DFT results

* Li2RaSnSe4 in I-42m, (100) surface, 7.1 Å film: PBEsol surface energy σ 0.36 J/m²